formula, theory, remark, result
a-In-Zn-Ga-Si-O (cation ratio In:Zn:Ga:Si = 65:18:11:6), r2SCAN+rVV10, a learned potential made the glass, harmonic vibrational heat capacity per unit mass at 500 K 0.463 J/(g K); harmonic vibrational heat capacity per unit mass at 600 K 0.477 J/(g K)
a-Si₂₇.₉Y₁₂.₅O₂₉.₈N₂₉.₈, r2SCAN+rVV10, a learned potential made the glass; this method failed its lab check; its conductivities tend to be low, harmonic (Allen-Feldman) thermal conductivity at 100 K 0.390 W/mK; harmonic (Allen-Feldman) thermal conductivity at 150 K 0.563 W/mK; harmonic (Allen-Feldman) thermal conductivity at 200 K 0.690 W/mK; harmonic (Allen-Feldman) thermal conductivity at 250 K 0.784 W/mK; harmonic (Allen-Feldman) thermal conductivity at 400 K 0.949 W/mK; harmonic (Allen-Feldman) thermal conductivity at 500 K 1.01 W/mK